First-principles data

[r²SCAN] yttrium platinum silicide YPtSi2 (space group Immm): reflectance (450 nm) = 46 %, reflectance (550 nm) = 46 %, reflectance (633 nm) = 45 %, reflectance (650 nm) = 45 %
[r²SCAN] intermetallic Sr2Ag4Zn3Sn (space group P-4m2): reflectance (450 nm) = 74 %, reflectance (550 nm) = 79 %, reflectance (633 nm) = 79 %, reflectance (650 nm) = 79 %
[r²SCAN] intermetallic YPdPt4Al2 (space group I4/mmm): reflectance (450 nm) = 52 %, reflectance (550 nm) = 52 %, reflectance (633 nm) = 55 %, reflectance (650 nm) = 54 %
[r²SCAN] palladium aluminum sulfide Pd8Al2S (space group C2/m): reflectance (450 nm) = 48 %, reflectance (550 nm) = 53 %, reflectance (633 nm) = 54 %, reflectance (650 nm) = 54 %
[r²SCAN] intermetallic CaIn3Ga (space group C2/m): reflectance (450 nm) = 73 %, reflectance (550 nm) = 73 %, reflectance (633 nm) = 74 %, reflectance (650 nm) = 74 %
[r²SCAN] Cu3Au2Al2 (space group C2/m): reflectance (450 nm) = 59 %, reflectance (550 nm) = 63 %, reflectance (633 nm) = 65 %, reflectance (650 nm) = 67 %
[r²SCAN] hafnium zirconium nitride HfZr4N (space group C2/c): reflectance (450 nm) = 54 %, reflectance (550 nm) = 57 %, reflectance (633 nm) = 57 %, reflectance (650 nm) = 57 %
[r²SCAN] Nb5Ru6Al (space group Immm): reflectance (450 nm) = 58 %, reflectance (550 nm) = 59 %, reflectance (633 nm) = 57 %, reflectance (650 nm) = 57 %